Simulation summary

Cu2Sb-type AlMnGe (P4/nmm), Ti$_\text{Mn}$, 1 out of 8 | LDA (remark: doubtful: it includes the strain energy of another functional's geometry) | substitution energy: -0.40 eV
Ag$_3$BrI$_2$ (Imm2), (1 0 0) surface plane, 11.3 Å thin film | HSEsol (remark: doubtful: it includes the strain energy of another functional's geometry) | surface energy: 0.13 J/m²
Na2TlFeO4 (P2/m), Al substituting for Tl, 1 in 4 | r2SCAN0 | calculated widest gap near the Fermi level: 4.160 eV | calculated gap between filled and empty levels: 4.160 eV | net spin moment of the cell: 0.000 μB | largest spin moment on one atom: 4.249 μB
Ga$_4$Ni$_6$WMo (I4/mmm) | MACE-MPA-0 (machine-learned potential) | transverse speed of sound in a polycrystal: 2.481 km/s | elastic Debye temperature: 357.1 K
FeCaSbO$_5$ (C2/c), Ni$_\text{Fe}$, 1 out of 4 | r²SCAN | substitution energy: 2.09 eV
InIr$_7$ (Fm-3m), V$_\text{Ir}^{×}$ (next to 2 In and 10 Ir), Ir-rich limit, 32-atom supercell | HSE06 (remark: doubtful: it includes the strain energy of another functional's geometry) | formation energy: 1.89 eV
Nb$_2$TaGe$_2$ (P4/mbm), (1 0 0) surface plane, 10.2 Å thin film | r²SCAN | work function: 4.30 eV
BaHOBr (Pnma), (0 1 0) surface plane, 4.3 Å thin film | PBEsol+D3 | electron affinity: 2.00 eV
In$_3$AuSr$_2$ (Cm), (0 1 0) surface plane, 9.7 Å thin film | PBEsol | surface energy: 0.79 J/m²
Fr$_3$As (P6$_3$/mmc), (0001) surface plane, 5.7 Å thin film | r2SCAN+D3(BJ)+SOC | ionization potential: 1.75 eV
PtCo$_2$, (001)-oriented slab, film thickness ~11 Å | HSE06 | work function: 4.80 eV
Sn$_4$AuNi$_2$ (R-3m), (11-20) surface plane, 10.5 Å thin film | HSE06 | density of states within about 0.2 eV of the Fermi level: 0.368 states/eV per atom
GeO$_2$, (001)-oriented slab, roughly 10 Å in thickness, outermost O sites occupied by S | HSE06 | electron affinity: 4.85 eV
hexagonal WC, Cr$_\text{W}$, 1 out of 18 | PBEsol | density of states within about 0.4 eV of the Fermi level: 0.178 states/eV per atom
BaRh2P2 (I4/mmm), neutral Rh-on-P antisite, 25-atom cell, from the pure elements | r²SCAN | formation energy: 1.37 eV
TiScP (P4/nmm), (1 0 1) surface plane, 13.1 Å thin film | v2-sregTM | density of states within about 0.2 eV of the Fermi level: 1.072 states/eV per atom
hexagonal Mg$_3$BN$_3$, In$_\text{B}$, 1 out of 8 | r2SCAN+rVV10 | calculated widest gap near the Fermi level: 1.577 eV | calculated gap between filled and empty levels: 1.577 eV
CuZnP2O7 (C2) | PBEsol+U | largest spin moment on one atom: 0.808 μB
InAgZr$_2$ (P4/mmm), O$_\text{i}^{×}$, vs. pure elements, 32 atoms/cell | PBEsol | formation energy: -3.52 eV
ZnMgCd$_2$Y$_4$As$_4$O$_4$ (I-42m) | MS-PBEl (remark: doubtful: it includes the strain energy of another functional's geometry) | formation energy: -1.83 eV per atom
Sn3As2Se6 (P-3) | MS0 | calculated gap between filled and empty levels: 0.095 eV
AuNi, (001)-oriented slab, roughly 14 Å in thickness, outermost Au sites occupied by Ag | PBEsol | mean distance to the nearest neighbour: 2.502 Å | height between the outermost atoms: 11.61 Å | distance from a replaced site to the nearest atom of the rest of the film: 2.634 Å
Zr8N3O2 (C2/m), (110) surface, 11.0 Å film | MS-B86bl | calculated band gap: 0.00 eV
AlCu$_4$CoRu$_2$ (R3m), Zn$_\text{Al}$, 1 out of 4 | r2SCAN+rVV10 | density of states within about 0.4 eV of the Fermi level: 0.570 states/eV per atom | spin polarisation near the Fermi level: -8.85 % | net spin moment of the cell: 13.45 μB | largest spin moment on one atom: 2.104 μB